DFT results

CCSD(T)//ωB97X-D3(BJ) gives the reaction HNiPr2(g) → (CH3)2CHNHC(CH3)2(g) + H(g) (parent molecule: diisopropylamine) (remark: not checked against measurements) a bond dissociation energy (BDE) at 0 K of 3.83 eV.
LAK on r2SCAN geometries gives a Ga atom (bonded to 5 O; 2.68 Å from the defect) at an O vacancy (charge 0; the missing O was bonded to 1 In and 2 Ga; nearest metals Ga at 2.0 Å, In at 2.0 Å, Ga at 2.7 Å, Ga at 3.2 Å and In at 3.5 Å) in indium gallium oxide (amorphous, 3 In per 1 Ga) (remark: such values missed their lab check; a learned potential made the glass) a quadrupole interaction constant C_Q of the ⁷¹Ga nucleus of 34.4 MHz.
ωB97X-D3(BJ) gives gaseous CrO2HEt (name: ethylhydridodioxochromium) a θ(O–Cr–O) of 116 degrees.
DFT (LDA) predicts that a superlattice of alternating (110) layers of perovskite SrTiO3 and BaTiO3 (1 and 3 cation planes in turn, stress-free, space group Pm, pseudocubic axes a ≤ b) (remark: the same calculation in r2SCAN+rVV10 missed its lab check; the cell is polar, so this may be a frozen ferroelectric's response; omits the quantum motion that keeps real SrTiO3 non-polar) has a soft TO mode frequency for E ∥ a of 118 cm-1, a soft-mode wavenumber along b of 118 cm-1, a frequency of the soft mode polarized along c of 83 cm-1, a relative contribution of the soft mode to the lattice dielectric constant along a of 0.11, a relative contribution of the soft mode to the lattice dielectric constant along b of 0.11 and a soft-mode dielectric strength normalised to the sum over all polar phonons (E ∥ c) of 0.15.
scalar-relativistic CCSD(T) gives an isolated system of one neutral titanium atom and one neutral rhodium atom (pair energy minus the sum of the isolated-atom energies, lowest state found) (remark: not checked against measurements; less sure, as one determinant describes the pair poorly) a pair interaction energy at an interatomic distance of 1.4 Å of 8.510 eV, a pair interaction energy at an interatomic distance of 1.6 Å of -1.046 eV and a pair interaction energy at an interatomic distance of 1.8 Å of -3.653 eV.
PBE0-D3(BJ)//ωB97X-D3(BJ) predicts that Y(OH)(g) dissociating to Y(g) and OH(g) (remark: not checked against measurements; an atom's spin-orbit lowering may be too small) has a bond dissociation energy (BDE) at 0 K of 5.43 eV.
binary-encounter-Bethe (BEB) theory on Hartree-Fock orbitals with an ωB97M-V threshold gives gaseous Mo(NCMe)2 (name: bis(acetonitrile)molybdenum) (remark: not checked against measurements; Hartree-Fock's electronic state may differ from DFT's) a total electron ionization cross section at 8 eV of 5.24 Å², a total electron ionization cross section at 10 eV of 7.27 Å², a total electron ionization cross section at 12 eV of 8.82 Å², a total electron ionization cross section at 15 eV of 10.6 Å², a total electron ionization cross section at 20 eV of 13.6 Å² and a total electron ionization cross section at 30 eV of 17.8 Å².
DFT (r2SCAN) predicts that NiSi (Pnma) (MnP-type structure, axes b < a < c, in tension along [001], other stresses relaxed) has a spacing of the Ni-Ni neighbours stretched most by the load at 12.5% strain in tension of 2.921 Å, a spacing of the Ni-Ni neighbours stretched most by the load at 14% strain in tension of 2.983 Å, a spacing of the Ni-Ni neighbours stretched most by the load at 15% strain in tension of 3.039 Å, a spacing of the Ni-Ni neighbours stretched most by the load at 15.3% strain in tension of 3.065 Å, a spacing of the Ni-Ni neighbours stretched most by the load at 15.6% strain in tension of 3.078 Å and a spacing of the Ni-Ni neighbours stretched most by the load at 16.2% strain in tension of 3.148 Å.
PBE0-D3(BJ)//ωB97X-D3(BJ) gives the gas-phase ligand exchange SiH3N(CH3)2 + AlH3 → SiH4 + AlH2(N(CH3)2) (remark: not checked against measurements) a H(products) − H(reactants) at 298 K of -55.3 kJ mol⁻¹.
HSE06 on r2SCAN geometries gives a Zn atom (bonded to 4 O; 3.28 Å from the defect) at an O vacancy holding two H (charge 0; as two H on metals; the missing O was bonded to 1 In, 1 Ga and 1 Zn; nearest metals Zn at 1.9 Å, Ga at 1.9 Å, In at 2.3 Å, Zn at 3.4 Å and Zn at 3.5 Å) in amorphous 5:1:6 indium-gallium-zinc oxide (remark: such values missed their lab check; a learned potential made the glass) a ⁶⁷Zn NQCC (C_Q) of 41.1 MHz.
PBE0-D3(BJ)//ωB97X-D3(BJ) gives the gas-phase dissociative ionization e⁻ + Mo(NtBu) → Mo + NtBu⁺ (rearranged) + 2 e⁻ (remark: not checked against measurements; a ground state's spin is unsure) a 0 K thermochemical threshold energy of 8.89 eV.
scalar-relativistic r2SCAN predicts that an isolated system of one neutral lithium atom and one neutral bromine atom (lowest state identified, spin-unrestricted SCF) has a total spin squared ⟨S²⟩ at an interatomic distance of 0.1 Å of 2.00, a total spin squared ⟨S²⟩ at an interatomic distance of 0.125 Å of 0.51, a total spin squared ⟨S²⟩ at an interatomic distance of 0.15 Å of 0.24, a total spin squared ⟨S²⟩ at an interatomic distance of 0.2 Å of 0.00, a total spin squared ⟨S²⟩ at an interatomic distance of 0.25 Å of 0.00 and a total spin squared ⟨S²⟩ at an interatomic distance of 0.3 Å of 0.00.